Task: estimate the PBEsol on HSE06 geometries result for a substitutional W impurity in Si (charge -1, spin 1/2, about D2d symmetry, nucleus: Si with 4 Si at 2.35 to 2.36 Å, 4.52 Å from the atom with the most spin, mean of 8 alike) (remark: the isotropic part lacks core polarization).
Answer: isotropic HFCC of ²⁹Si 1.43 MHz and anisotropic ²⁹Si hyperfine constant b (A∥ = a + 2b) -0.24 MHz

Task: estimate the DFT-HSE06 result for a Cl–Ga defect pair (Cl_C–Ga_Si) in 4H-SiC (4H polytype, charge +1, spin 1/2, on the hexagonal site of C and the hexagonal site of Si, about Cs symmetry, nucleus: Si with 3 C at 1.83 Å, 1 Cl at 2.47 Å and 3 Si at 2.62 to 2.63 Å, with the most spin) (remark: the isotropic part lacks core polarization).
Answer: isotropic HFCC of ²⁹Si -114 MHz and anisotropic ²⁹Si hyperfine constant b (A∥ = a + 2b) -46.1 MHz

Task: estimate the DD-PBE0 on HSE06 geometries result for a Hf–P defect pair (Hf_Si–P_Si) in β-Si3N4 (charge 0, spin 1/2, about C1 symmetry, nucleus: Si with 4 N at 1.66 to 1.74 Å, 3.05 Å from the atom with the most spin) (remark: this charge is never the stable one; the isotropic part lacks core polarization).
Answer: isotropic HFCC of ²⁹Si -41.0 MHz and anisotropic ²⁹Si hyperfine constant b (A∥ = a + 2b) -2.26 MHz

Q: What does PBEsol on HSE06 geometries give for a B–B defect pair (B_Si–B_Si) in HfSiO4 (space group I41/amd) (charge -1, spin 1/2, about C1 symmetry, nucleus: Si with 4 O at 1.62 to 1.63 Å, 3.21 Å from the atom with the most spin) (remark: this charge is never the stable one; the isotropic part lacks core polarization)?
A: The isotropic HFCC of ²⁹Si is 1.57 MHz and the anisotropic ²⁹Si hyperfine constant b (A∥ = a + 2b) is -0.24 MHz.

Q: What does DD-PBE0 on HSE06 geometries give for a F–P defect pair (F_O–P_Si) in Si2N2O (space group Cmc21) (charge -1, spin 1/2, about C1 symmetry, nucleus: Si with 1 O at 1.63 Å and 3 N at 1.71 to 1.75 Å, 3.09 Å from the atom with the most spin) (remark: this charge is never the stable one; the isotropic part lacks core polarization)?
A: The isotropic HFCC of ²⁹Si is -84.7 MHz and the anisotropic ²⁹Si hyperfine constant b (A∥ = a + 2b) is -3.81 MHz.

Q: What does DD-PBE0 on HSE06 geometries give for interstitial Mn in zinc-blende SiGe (space group F-43m) (an ordered alloy, charge +1, spin 2, about C3v symmetry, nucleus: Si with 4 Ge at 2.39 to 2.46 Å and 1 Mn at 2.52 Å, 2.52 Å from the atom with the most spin, mean of 3 alike) (remark: the isotropic part lacks core polarization)?
A: The isotropic HFCC of ²⁹Si is 5.14 MHz and the anisotropic ²⁹Si hyperfine constant b (A∥ = a + 2b) is 1.06 MHz.